Simulation summary

Task: estimate the r²SCAN+rVV10 result for a slab of hexagonal wurtzite Zn0.67Mg0.33O(0001) in contact on both sides with the B-terminated surface of short-circuited TiB2(0001) electrodes (8 cation planes thick, ordered alloy with zigzag chains of the rarer cation, AlB2-type TiB2 strained to fit the film, abrupt single-domain model, at the interface that the polarization points away from) (remark: not checked against measurements; the electrode is strained by up to 7.3%; an electrode reconstructed).
Answer: d_int (last cation plane of the film to first plane of the electrode) 2.52 angstrom, buckling of the interfacial electrode plane 0.93 angstrom, electrode Bader charge (half nearest the interface) 4.86 e/nm², Bader atomic charge averaged over the film's outermost O atoms -1.49 e and maximum protrusion of film oxygen beyond the film's outermost cations 0.77 angstrom

Task: estimate the r²SCAN+rVV10 result for an orthorhombic (Pca2_1) ZrO2(001) ferroelectric capacitor with Mo(110) electrodes at zero bias (8 cation planes thick, bcc Mo strained to fit the film, abrupt single-domain model, polarization counted from cubic fluorite, with 1/2 O added for each outermost cation at its top interface, polarized toward the top interface, at the interface that the polarization points away from) (remark: not checked against measurements).
Answer: d_int (last cation plane of the film to first plane of the electrode) 2.79 angstrom, buckling of the interfacial electrode plane 0.28 angstrom, electrode Bader charge (half nearest the interface) 3.05 e/nm², Bader atomic charge averaged over the film's outermost O atoms -1.25 e and maximum protrusion of film oxygen beyond the film's outermost cations 1.50 angstrom